First-principles data

Formula	Symmetry	System	Functional	Electron affinity [eV]
monoclinic CsBeCl3(110)	No. 12	14.0 Å film	HSE06 hybrid DFT	0.88
CaOCl	-	neutral V_O in a sheet, 24-atom cell	r2SCAN meta-GGA	4.10
post-perovskite calcium stannate(110)	-	6.0 Å film	HSE06 hybrid DFT	2.85
rhombohedral InAl3P3Sb(11-20)	No. 160	10.1 Å film	DFT-LDA	4.65